## interstitial F in the subsurface of Ni/Si-terminated NiSi(010), axis convention b < a < c, 10.4 F atoms per nm² (6 per cell), most weakly bound atom in the most stable site within the top 2.15 Å below the surface, other atoms of the layer left on the surface
RPBE on rescaled rev-vdW-DF2 geometries results
remark: the same calculation in rev-vdW-DF2 missed its lab check on pure metals; a whole plane shifted sideways, so it may depend on the slab's size; metastable, as a structure with a displaced host atom lies lower; reference state: metastable, as a structure with a displaced host atom lies lower
energy relative to F on the surface: 3.47 eV

## F absorbed interstitially just under the Si-terminated PtSi(011) surface, axis convention b < a < c, 10.1 F atoms per nm² (8 per cell), most weakly bound atom in the most stable site within the top 2.37 Å below the surface, other atoms of the layer left on the surface
rev-vdW-DF2 results
remark: this method missed its lab check on pure metals; the layer reconstructs the surface, and other reconstructions may be lower; metastable, as a structure with a displaced host atom lies lower; reference state: metastable, as a structure with a displaced host atom lies lower
energy relative to F on the surface: 2.92 eV

## F absorbed interstitially just under the Si-terminated IrSi(011) surface, lattice axes b < a < c, F coverage 5.1 nm⁻² (4 atoms per cell), most weakly bound adatom in its most stable site between 2.15 and 4.3 Å deep, other adatoms remaining on the surface
rev-vdW-DF2 results
remark: this method missed its lab check on pure metals; a whole plane shifted sideways, so it may depend on the slab's size
energy relative to F on the surface: 4.64 eV

## interstitial F in the Cu(111) subsurface, 3 F adatoms per cell (5.9 nm⁻²), the most weakly bound one moved to its preferred subsurface site no deeper than 2.15 Å while the rest remain adsorbed
BEEF-vdW on rescaled rev-vdW-DF2 geometries results
remark: the same calculation in rev-vdW-DF2 missed its lab check on pure metals; a host atom moved far off its site; metastable, as a structure with another adatom moved lies lower
energy relative to F on the surface: 2.02 eV

## subsurface interstitial F under the Si-terminated tetragonal WSi2(112) surface, the most weakly bound atom of an adsorbed layer of 4.8 F atoms/nm² (4 per cell), with the others left on the surface, most stable site up to 2.15 Å deep
RPBE on rescaled rev-vdW-DF2 geometries results
remark: the same calculation in rev-vdW-DF2 missed its lab check on pure metals; a host atom moved far off its site
energy relative to F on the surface: 4.35 eV

## F absorbed interstitially just under the Al-terminated RuAl(100) surface, 7 F adatoms per cell (9.8 nm⁻²), the most weakly bound one moved to its preferred subsurface site no deeper than 2.15 Å while the rest remain adsorbed
BEEF-vdW on rescaled rev-vdW-DF2 geometries results
remark: the same calculation in rev-vdW-DF2 missed its lab check on pure metals
energy relative to F on the surface: 2.46 eV

## interstitial F in the subsurface of Al/Ni-terminated NiAl(110), F coverage 5.7 atoms/nm² (4 per cell), most weakly bound atom at its most stable site 2.15–4.3 Å below the surface, the rest staying adsorbed
r2SCAN+rVV10 on rescaled rev-vdW-DF2 geometries results
remark: the same calculation in rev-vdW-DF2 missed its lab check on pure metals; metastable, as a structure with a displaced host atom lies over 1 eV lower
energy relative to F on the surface: 3.27 eV